Computed values

Formula	Space group	Case	Theory	Remark	Result
hexagonal gallium mononitride	-	potassium substituting for gallium (K_{Ga}), charge +1, spin 3/2, about Cs symmetry, nucleus: Ga with 4 N at 1.92 to 1.96 Å, 1.96 Å from the atom with the most spin, mean of 2 alike	HSE06	a state with opposed spins is lower; the ground state is unsure; the isotropic part lacks core polarization	Fermi contact term for ⁶⁹Ga -27.5 MHz; axial hyperfine coupling constant b of ⁶⁹Ga (with A∥ = a + 2b) 0.83 MHz
ZB gallium monoarsenide	-	molybdenum substituting for gallium (Mo_{Ga}), charge -1, atom: Ga with 4 As at 2.45 to 2.46 Å, 4.0 Å from the defect	r2SCAN	-	ground-state Bader charge of Ga 0.64 e; Ga Bader charge variation ΔQ with respect to the perfect lattice -0.03 e
bare m-HfO2(001) surface	-	C atom (in C6H15O3Si; bonded to 2 H, O and C; C-O 1.45 Å, C-C 1.51 Å; one of 2 alike) of reacted Si(OEt)4 (split into C6H15O3Si (on Hf and O) and C2H5O (on Hf)), surface coverage 0.95 nm⁻²	r2SCAN on r2SCAN+rVV10 geometries	the surface is metastable, as it has a lower form; other products may be lower	Bader charge on C in the ground state 0.46 e; Bader charge on C in the core-hole state, including the charge of the hole -0.57 e; Bader electrons gained by the adsorbate upon core-hole creation (overestimates the charge transfer) 0.13; difference between the highest and lowest initial-state C 1s shifts of like atoms 0.14 eV
titanium disilicide	No. 63	C49 (a < c < b), tension along [001] with the remaining stresses relaxed	r2SCAN	past the first instability in r2SCAN	σ_true (tension, ε = 15%) 26.3 GPa; σ_true (tension, ε = 17.5%) 27.7 GPa; σ_true (tension, ε = 20%) 28.8 GPa; σ_true (tension, ε = 22.5%) 28.5 GPa
molybdenum	No. 229	Mg_Mo-O_i pair, 108-site supercell, pair separation 1.84 Å, 4 common host neighbors, O coordinated by 5 Mo	r2SCAN	-	change in total relaxation volume on association of the two defects -2.6 Å3; largest displacement among the host lattice atoms 0.28 Å; partial charge on magnesium from Bader analysis 1.52 e; d_min(Mg-Mo) 2.64 Å; distance of the magnesium atom from its nominal lattice position 0.36 Å; partial charge on oxygen from Bader analysis -1.33 e
wurtzite AlN	P63mc	Li on Al's site next to interstitial H, charge 0, spin 1/2, about Cs symmetry, nucleus: Al with 4 N at 1.87 to 1.89 Å, 1.89 Å from the atom with the most spin, mean of 2 alike	DD-PBE0 on HSE06 geometries	-	²⁷Al nuclear quadrupole coupling constant (NQCC) 3.91 MHz; integrated spin magnetization in the atom's Voronoi volume -0.002 electrons
platinum	No. 225	aluminum–vacancy pair (V_{Pt}–Al_{Pt}), in the most stable geometry along its diffusion pathway	RPBE	the same calculation in PBEsol missed its lab check	lowest principal value of the force dipole tensor (positive when it dilates the crystal) -13.1 eV; intermediate eigenvalue of the elastic dipole tensor (positive for lattice expansion) -12.7 eV; elastic dipole tensor, max. principal value (> 0 for expansion) -12.7 eV
O diffusion within the Σ5 symmetric tilt grain boundary with (210) boundary plane and [001] tilt axis in fcc Ir	-	-	RPBE	the same calculation in r2SCAN missed its lab check	excess energy of O on a substitutional site over the most favorable O configuration there 0.17 eV; energy of interstitial O above the most favourable O configuration there 0.00 eV
a shorted capacitor of wurtzite Al0.67Sc0.33N (0001) between Mo(110) electrodes	-	8 cation planes thick, ordered alloy with zigzag chains of the rarer cation, bcc Mo strained to fit the film, abrupt single-domain model, with 1/3 N removed for each outermost cation at its top interface, polarized toward the top interface, at the interface that the polarization points away from	r2SCAN+rVV10	not checked against measurements	film–electrode spacing, measured from the outermost cations to the first electrode plane 2.55 Å; buckling Δz of the first electrode plane 0.28 Å; net Bader charge on the half of the electrode adjacent to the interface 3.26 e/nm²; Bader atomic charge averaged over the film's outermost N atoms -2.01 e; maximum protrusion of film nitrogen beyond the film's outermost cations 0.86 Å
polar orthorhombic (Pca21) Hf0.5Zr0.5O2 with Ca on 3.12% of the cation sites, compensating vacancies on 1.56% of the O sites and uncompensated vacancies on 1.56% of the O sites	-	stress-free, one quasi-random Zr16Hf15CaO62 cell	PBEsol	not checked against measurements	polycrystalline bulk modulus in the Hill approximation 209 GPa; shear modulus (Voigt–Reuss–Hill average) 99 GPa
P-site-doped BP (F-43m) with 6.7×10²⁰ C atoms per cm³ (1.56% of that sublattice)	-	periodically repeated neutral dopants, lattice constants fixed at the undoped r2SCAN values, no SOC	TASK on r2SCAN geometries	not checked against measurements	doping-induced valence band edge shift (aligned at the host cores) 0.065 eV; VBM spectral weight 99 %; carbon character of the valence band edge 1.4 %; shift of the conduction band minimum on doping, referenced to the host atomic cores 0.051 eV; unfolded weight at the conduction band edge E_c 99 %; carbon character of the conduction band edge 0.1 %
rutile tin(IV) oxide	No. 136	Mn_{i} diffusion, path: the lowest for long-range travel along one line, charge +2	DD-r2SCAN	not checked against measurements	migration energy 0.19 eV; ΔV_m (> 0 if the migration barrier rises under compression) 0.6 Å3
IrO2	P42/mnm	P trapped at a vacancy of O, P next to 3 Ir and 1 O, including the vacancy's formation, P taken from P2 gas, removed O referred to the pure element	RPBE on rescaled r2SCAN geometries	not checked against measurements	solution energy without ZPE correction 1.49 eV; solution energy including r2SCAN zero-point energy 1.56 eV
fluorinated m-ZrO2(-111) with 18.0 F/nm²	-	reaction ZrBr* + F* + SiBr4(g) → ZrBr2* + SiFBr3(g) at a top Zr atom (originally bonded to 6 F; already out on the surface, 6.4 Å from its lattice site), reconstructed surface, 1.33 nm² cell	ωB97M-V//r2SCAN+rVV10	not checked against measurements; the surface has many rebuilt forms, and lower ones may exist; the surface is metastable, as it has a lower form	ΔE_rxn for the ligand-uptake step -0.27 eV
HCOOH adsorbed on bare Ni(111)	-	coverage 1.20 per nm², intact	r2SCAN+rVV10	-	Bader charge on the adsorbate (net, positive for electron loss) -0.06 e; Φ(with adsorbate) − Φ(without adsorbate) -0.77 eV; absolute value of the Hirshfeld magnetic moment on the adsorbate 0.01 Bohr magnetons
reaction of Al(C2H5)2(CH3O) with CH3OH to form Al(C2H5)(CH3O)2 and C2H6 in the gas phase	-	-	PBE0-D3(BJ)//ωB97X-D3(BJ)	the same calculation in ωB97M-V missed its lab check on activation energies	activation enthalpy at 298 K relative to the separated reactants on the singlet surface -26.1 kJ/mol
ordered Ga0.75Al0.25P	No. 215	antimony substituting for gallium (Sb_{Ga}), alloy with ordered site occupancies	G0W0 from r2SCAN + r2SCAN relaxation energies	not converged with the cell's size; not checked against measurements	(+2/+1) thermodynamic transition level above the valence band edge 1.15 eV; (+1/0) thermodynamic transition level above the valence band edge 1.57 eV
B replacing the dangling-bond Si (backed by two Si and one O) near HfSiO4 on Si(001)	-	0.7 Å below the upper HfSiO4/Si(001) interface (interface 1), in the Si	r2SCAN	one site in one model; shallow levels aren't counted; a nearby site is lower; a lower state of another sort isn't counted; includes a wider rearrangement of the stack; the carrier is trapped on other atoms nearby	stable defect charge at E_F − E_V = 0, with E_V that of Si 1 e; stable charge state with the Fermi level at the conduction band minimum of Si 0.00 e
amorphous oxide of Ga and Zn in the atomic ratio 1:2	-	Zn atom (neighbours O at 1.93 and 1.97 Å; H at 1.64 Å; nearest metal Zn at 2.78 Å; 1.58 Å from the defect) at an O vacancy holding one H (charge 0; as H on metal; the missing O was bonded to 4 Zn; nearest metals Zn at 1.5 Å, Zn at 1.6 Å, Zn at 1.8 Å, Zn at 2.4 Å and Zn at 3.5 Å)	r2SCAN	a learned potential made the glass; this form is never the stable one in HSE06	s-channel spin population in the atom's projector augmented-wave sphere -0.005 electrons; α minus β p-electron population in the atom's PAW sphere 0.030 electrons; d-orbital spin population in the atom's PAW sphere 0.017 electrons
Si2ON2	Cmc21	Sr on Si's site	DD-RSH-CAM	the host's gap may be too wide	(0/-1) thermodynamic transition level above the valence band edge 2.94 eV; (0/-1) thermodynamic transition level below the conduction band edge 5.19 eV; (-1/-2) thermodynamic transition level above the valence band edge 3.99 eV; (-1/-2) thermodynamic transition level below the conduction band edge 4.13 eV
interstitial Y in amorphous Ta3N5	-	in charge state +3, mean value across supercells	r2SCAN	not checked against measurements; a learned potential made the glass; a lower path may be missing	energy barrier to migrate 10 Å from the most stable site 4.76 eV
amorphous In-Ga-Zn-O (In:Ga:Zn = 1:1:2)	-	O atom (bonded to 1 In, 1 Ga and 1 Zn; 3.67 Å from the defect) at interstitial H (charge -1; as a hydroxyl; nearest metals Zn at 2.5 Å, Zn at 2.6 Å, Ga at 2.7 Å, In at 2.9 Å and Zn at 3.0 Å)	r2SCAN	not checked against measurements; a learned potential made the glass; metals trap two of the electrons, and in HSE06 such forms are almost never as stable as charge +1; includes a lasting rearrangement of the glass; without the cell's charged background, about 0.2 eV higher per unit of positive charge; with the core hole its sign may differ	initial-state O 1s core-level binding energy shift relative to the O average in the defect-free film 0.35 eV; defect-induced initial-state shift in the O 1s binding energy of the same atom 0.12 eV
niobium subnitride	No. 162	vacancy-mediated scandium diffusion, replacing niobium, with a niobium-site vacancy as its partner	PBEsol on r2SCAN geometries	not checked against measurements; activation energies built on it missed their lab check	migration barrier within the (001) plane 3.22 eV; upper bound on the migration barrier for three-dimensional diffusion 3.71 eV; energy of the highest solute–vacancy exchange transition state above the lowest-energy solute–vacancy pair 2.35 eV
fluorine-passivated Si(100)-2×1 surface with a single F on every dimer atom	-	Cl atom (bonded to Ta; Cl-Ta 2.23 Å) of intact adsorbed TaCl5, surface coverage 0.85 nm⁻²	HSE06 ΔSCF on r2SCAN+rVV10 geometries	not checked against measurements; less sure, as electrons probably drifted into a level that the hole pulls down	core-level Cl 2p3/2 binding-energy shift relative to Cl bonded to Ta in gaseous TaCl5, a mean over 5 such atoms -0.20 eV